DFT results

PtCuAsS2 in Cmc2_1, neutral sulfur vacancy, S-rich; r2SCAN; energy of formation: 2.13 eV
Zr3C2N in P-3m1; r2SCAN; average volume per atom: 12.8 A^3/atom